{"formula": "first intermediate in the aqueous cleavage of the Si-O bond of Si(OH)3-OSiH3 (a cluster model of SiO2) by HF with acetic acid", "case": "3 further explicit waters, etchant at 1 mol/L, its parts already together, associative path; at this point: adduct", "xc": "B3LYP-D4/C-PCM", "Si–O_LG distance (LG: leaving group) [Å]": 1.756, "new Si–F bond length [Å]": 1.728, "entering group–reaction centre–leaving group bond angle [degrees]": 179}
{"formula": "the reactant complex of the gas-phase reaction Si(CH3)3(OCH3) + Si(NH2)(OSiH3)3 → Si(CH3)3(NH2) + Si(OCH3)(OSiH3)3", "case": "singlet; second reactant: a molecular model of an amino group on oxide; surface modeled: silicon oxynitride", "xc": "ωB97X-D3(BJ)", "separation of the silicon and oxygen atoms between which the reaction forms a bond [Å]": 3.78, "Si–O Mayer BO (bond made in the reaction)": 0.00}
{"formula": "first transition state in the aqueous cleavage of the Si-O bond of Si(OH)3-OSn(OH)3 (a cluster model of a silicate of Sn) by HF2⁻", "case": "3 further explicit waters, etchant at 1 mol/L, associative path; at this point: Si-F forms", "xc": "B3LYP-D4/C-PCM", "Si–O_LG distance (LG: leaving group) [Å]": 1.628, "magnitude of the imaginary frequency ν‡ [cm-1]": 152, "Si-F distance (forming bond) [Å]": 2.078, "angle of the bond being formed to the leaving-group bond [degrees]": 87}
{"formula": "first intermediate in the aqueous cleavage of the Si-O bond of Si(OH)F2-OSiH3 (a cluster model of SiO2) by acid hydrolysis with H3O⁺", "case": "3 further explicit waters, etchant at 1 mol/L, associative path; at this point: adduct", "xc": "B3LYP-D4/C-PCM", "Si–O_LG distance (LG: leaving group) [Å]": 1.633}